SrTiO₃ in its perovskite form ((110) film at +2% biaxial strain, space group Cc, pseudocubic axes a ≤ b, single domain at 0 K and fixed strain) was studied in GGA-PBEsol (remark: the same calculation in r2SCAN+rVV10 missed its lab check; seems to include a switch that may be irreversible; the cell is polar, so this may be a frozen ferroelectric's response; omits the quantum motion that keeps real SrTiO3 non-polar), where its out-of-plane dielectric constant between fields of ±1 MV/cm equals 282, its change in out-of-plane polarization from 0 to 1 MV/cm equals 24.88 μC cm⁻² and its dielectric energy storage density under a field of 1 MV/cm perpendicular to the film equals 6.83 J/cm³.
SrHfO₃ in its perovskite form ((001) film at 0% biaxial strain, space group Pnma, pseudocubic axes a ≤ b, single domain at 0 K and fixed strain) was studied in r2SCAN+rVV10 with PBEsol's Born charges and ε∞ (remark: not checked against measurements), where its out-of-plane dielectric constant between fields of ±1 MV/cm equals 27.3, its change in out-of-plane polarization from 0 to 1 MV/cm equals 2.33 μC cm⁻² and its dielectric energy storage density under a field of 1 MV/cm perpendicular to the film equals 1.17 J/cm³.
the 8-formula-unit SrTiO₃ perovskite supercell with 6 Ca substituted for Sr (one quasi-random cell, stress-free, space group P42mc, pseudocubic axes a ≤ b ≤ c, single domain at 0 K and fixed strain) was studied in GGA-PBEsol (remark: the same calculation in r2SCAN+rVV10 missed its lab check; the perovskite cell's tilts and polarity may come from its cation order; the cell is polar, so this may be a frozen ferroelectric's response; omits the quantum motion that keeps real SrTiO3 non-polar), where its effective dielectric constant along the b axis over a ±1 MV/cm field range equals 149, its ΔP_b from 0 to 1 MV/cm (E ∥ b) equals 13.07 μC cm⁻² and its ESD at 1 MV/cm along b equals 5.84 J/cm³.
CaHfO₃ in its perovskite form ((001) film at 0% biaxial strain, space group P21/m, pseudocubic axes a ≤ b, single domain at 0 K and fixed strain) was studied in LDA (remark: not checked against measurements; functionals give different space groups), where its out-of-plane dielectric constant between fields of ±1 MV/cm equals 23.9, its change in out-of-plane polarization from 0 to 1 MV/cm equals 2.03 μC cm⁻² and its dielectric energy storage density under a field of 1 MV/cm perpendicular to the film equals 1.02 J/cm³.
a periodic stack of TiO₂ and SiO₂ (001) layers sharing one rutile lattice (2 and 2 cation planes in turn, stress-free, space group P21, the ideal rutile cell's axes a ≤ b, single domain at 0 K and fixed strain) was studied in GGA-PBEsol (remark: the same calculation in r2SCAN+rVV10 missed its lab check; functionals disagree on whether it's polar; the cell is polar, so this may be a frozen ferroelectric's response; undoped rutile TiO2 comes out much too soft), where its k value normal to the layers between fields of ±1 MV/cm equals 27.2, its field-induced out-of-plane polarization at 1 MV/cm equals 2.32 μC cm⁻² and its stored energy density U at 1 MV/cm along the stacking direction equals 1.16 J/cm³.
perovskite CaTiO3 ((001) film clamped to the lattice of SrRuO3, space group Pmn21, pseudocubic axes a ≤ b, single domain at 0 K and fixed strain) was studied in r2SCAN+rVV10 with PBEsol's Born charges and ε∞ (remark: this method missed its lab check; the cell is polar, so this may be a frozen ferroelectric's response; r2SCAN+rVV10 overestimates undoped CaTiO3's permittivity), where its out-of-plane dielectric constant between fields of ±1 MV/cm equals 62.2, its change in out-of-plane polarization from 0 to 1 MV/cm equals 5.42 μC cm⁻² and its dielectric energy storage density under a field of 1 MV/cm perpendicular to the film equals 2.67 J/cm³.
rutile-phase TiO₂ containing 4 Al in place of Ti and 2 vacant O sites per 12 formula units (lowest arrangement found, stress-free, space group Pmma, the ideal rutile cell's axes a ≤ b, single domain at 0 K and fixed strain) was studied in r2SCAN+rVV10 with PBEsol's Born charges and ε∞ (remark: this method missed its lab check; undoped rutile TiO2 comes out much too soft), where its large-signal permittivity along c over ±1 MV/cm equals 40.9, its induced polarisation along the c axis at 1 MV/cm equals 3.53 μC cm⁻² and its ESD at 1 MV/cm along c equals 1.76 J/cm³.
perovskite (SrTiO₃)_4 containing 1 Ti-site Ta and 1 O-site N (lowest arrangement found, stress-free, space group P4, pseudocubic axes a ≤ b ≤ c, single domain at 0 K and fixed strain) was studied in GGA-PBEsol (remark: the same calculation in r2SCAN+rVV10 missed its lab check; the cell is polar, so this may be a frozen ferroelectric's response; omits the quantum motion that keeps real SrTiO3 non-polar), where its effective dielectric constant along the b axis over a ±1 MV/cm field range equals 153, its ΔP_b from 0 to 1 MV/cm (E ∥ b) equals 13.46 μC cm⁻² and its ESD at 1 MV/cm along b equals 5.64 J/cm³.
a rutile TiO₂ supercell (16 formula units) containing 1 interstitial H plus 1 La substituting for Ti (lowest arrangement found, stress-free, space group P1, the ideal rutile cell's axes a ≤ b, single domain at 0 K and fixed strain) was studied in LDA (remark: the same calculation in r2SCAN+rVV10 missed its lab check; the rutile cell is partly reconstructed; the rutile cell can't hold a distortion that may lower it; seems to include a switch that may be irreversible; the cell is polar, so this may be a frozen ferroelectric's response; undoped rutile TiO2 comes out much too soft), where its large-signal permittivity along c over ±1 MV/cm equals 248, its ΔP_c at 1 MV/cm (E ∥ c, stiffer sense) equals 14.78 μC cm⁻², its energy-storage density W at E = 1 MV/cm (E ∥ c, stiffer polarity) equals 6.88 J/cm³, its field-induced polarization at 1 MV/cm along c (softer field polarity) equals 28.99 μC cm⁻² and its stored energy density at 1 MV/cm along c (softer field polarity) equals 13.43 J/cm³.
a (001) superlattice of rutile TiO2 and GeO2 (2 and 1 cation planes in turn, stress-free, space group P21/c, the ideal rutile cell's axes a ≤ b, single domain at 0 K and fixed strain) was studied in GGA-PBEsol (remark: the same calculation in r2SCAN+rVV10 missed its lab check; undoped rutile TiO2 comes out much too soft), where its k value normal to the layers between fields of ±1 MV/cm equals 54.0, its field-induced out-of-plane polarization at 1 MV/cm equals 4.69 μC cm⁻² and its stored energy density U at 1 MV/cm along the stacking direction equals 2.33 J/cm³.
Within LDA, BaZrO₃ in its perovskite form (stress-free, space group I4/mcm, pseudocubic axes a ≤ b ≤ c, single domain at 0 K and fixed strain) (remark: not checked against measurements) is found to have a ΔD/(ε_0 ΔE) along a between E = ±1 MV/cm of 47.7, a change in a-axis polarization from 0 to 1 MV/cm of 4.13 μC cm⁻² and an energy storage density (ESD) for a field of 1 MV/cm parallel to a of 2.06 J/cm³.
Within r2SCAN+rVV10 with PBEsol's Born charges and ε∞, perovskite BaTiO₃ with 2 Nb substituting for Ti and 1 Ba vacancy per 8 formula units (lowest arrangement found, stress-free, space group Cm, pseudocubic axes a ≤ b ≤ c, single domain at 0 K and fixed strain) (remark: this method missed its lab check; the cell is polar, so this may be a frozen ferroelectric's response) is found to have a large-signal permittivity along c over ±1 MV/cm of 95.9, a ΔP_c at 1 MV/cm (E ∥ c, stiffer sense) of 7.21 μC cm⁻², an energy-storage density W at E = 1 MV/cm (E ∥ c, stiffer polarity) of 3.01 J/cm³, a field-induced polarization at 1 MV/cm along c (softer field polarity) of 9.59 μC cm⁻² and a stored energy density at 1 MV/cm along c (softer field polarity) of 3.93 J/cm³.